Computed values

tetragonal LaNiSb2 (P4/nmm), neutral Sb-on-Ni antisite defect (SbNi), supercell size: 32 atoms, reference: pure elements / PBEsol / E_f 1.9 eV
monoclinic Ge3Sb2SeTe5 (Cm), neutral Te vacancy defect (VTe) (site 5 of 5), supercell size: 33 atoms, reference: pure elements / LDA (remark: doubtful: it includes the strain energy of another functional's geometry) / E_f 2.0 eV
rhombohedral Ge6C (R3m), neutral Ge vacancy defect (VGe) (site 2 of 12), in the carbon-rich limit, using a cell of 42 atoms / MACE-MPA-0 (machine-learned potential) / E_f 1.4 eV
TaMo (P4mm), neutral Ta vacancy (next to 8 Mo), 24-atom cell, Ta-rich / PBEsol / E_f 4.8 eV
NaBa3Ru2O9 (P-3m1), neutral C interstitial, 30-atom cell, from the pure elements / r2SCAN (remark: doubtful) / E_f 1.1 eV
Zr4AlGe7 (C2), neutral Al-on-Ge antisite (site 2 of 5), 48-atom cell, from the pure elements / HSE06 (remark: doubtful: it includes the strain energy of another functional's geometry) / E_f -0.1 eV
trigonal ordered Sn0.25Ge0.3125Si0.4375 (P3m1), neutral Ge vacancy defect (VGe) (site 5 of 5), supercell size: 48 atoms, reference: pure elements / TM (remark: doubtful: it includes the strain energy of another functional's geometry) / E_f 1.1 eV
V2WTa2C5 (R3m), neutral C vacancy (site 3 of 5), 40-atom cell, from the pure elements / HSE06 (remark: doubtful: it includes the strain energy of another functional's geometry) / E_f -0.2 eV
orthorhombic digallium triselenide (Imm2), neutral Ga vacancy defect (VGa), in the selenium-rich limit, using a cell of 45 atoms / PET-OMat-S (machine-learned potential) / E_f 1.6 eV
trigonal Ga6Al2N7P (P3m1), neutral N vacancy defect (VN) (site 4 of 7), supercell size: 48 atoms, reference: pure elements / r2SCAN / E_f 4.2 eV
orthorhombic CdZn5O6 (C222), neutral Zn vacancy defect (VZn) (site 2 of 3), supercell size: 24 atoms, reference: pure elements / r2SCAN / E_f 5.9 eV
cubic La4Ge3 (I-43d), neutral Ge vacancy defect (VGe), in the germanium-rich limit, using a cell of 28 atoms / SevenNet-0 (machine-learned potential) / E_f 2.1 eV
Cs2HgF5 (P4/mmm), neutral F vacancy (6-fold site), 32-atom cell, from the pure elements / HSE06 (remark: doubtful: it includes the strain energy of another functional's geometry) / E_f 0.7 eV
orthorhombic V4MoCr3 (Pmmm), neutral Cr vacancy defect (Va_Cr) (14-fold site), supercell size: 32 atoms, reference: pure elements / HSE06 (remark: doubtful: it includes the strain energy of another functional's geometry) / E_f 2.2 eV
cubic Co4InS8 (F-43m), neutral Co-on-S antisite defect (CoS) (3-fold site), supercell size: 26 atoms, reference: pure elements / MACE-MPA-0 (machine-learned potential) / E_f 2.6 eV
RbScS2O8 (P-3), neutral H interstitial, 36-atom cell, from the pure elements / PBEsol / E_f 2.3 eV